DFT results

Formula & Symmetry & Theory & Result \\
\hline
V15WFe4 & P4/mmm & r2SCAN & site-resolved magnetic moment (W) 0.09 μB \\
BaMn2CmO6 & P4/mmm & r²SCAN+U & site-resolved magnetic moment (Mn) 3.10 μB; magnetic moment per Cm site -6.64 μB \\
ZrNi2Rh & P4/mmm & r2SCAN & site-resolved magnetic moment (Zr) -0.08 μB; site-resolved magnetic moment (Ni) 0.35 μB; site-resolved magnetic moment (Rh) 0.16 μB \\
KCeSeS & R3m & r²SCAN+rVV10 & site-resolved magnetic moment (Ce) 1.00 μB \\
Rb2LiPa2Se6 & C2/m & r²SCAN+rVV10 & site-resolved magnetic moment (Pa) 0.48 μB \\
Rb2KUCl8 & P2/m & r²SCAN+U & site-resolved magnetic moment (U) 1.12 μB \\
KTl2NpF8 & I-4m2 & r²SCAN+U & site-resolved magnetic moment (Np) 1.84 μB \\
Rb3Sc2CrS6 & C2/m & r2SCAN & site-resolved magnetic moment (Cr) 2.85 μB \\
LiCaCeCl6 & P-31c & r²SCAN+U & site-resolved magnetic moment (Ce) 0.99 μB \\
Ti3FeIr2Ga2Al & Amm2 & r2SCAN & site-resolved magnetic moment (Fe) 2.19 μB \\
VMnIrZn & F-43m & r2SCAN & site-resolved magnetic moment (V) -1.32 μB; site-resolved magnetic moment (Mn) 3.45 μB; site-resolved magnetic moment (Ir) 0.26 μB \\
Ca2YIn2 & P4/mbm & r2SCAN & site-resolved magnetic moment (Y) 0.30 μB; site-resolved magnetic moment (In) -0.03 μB \\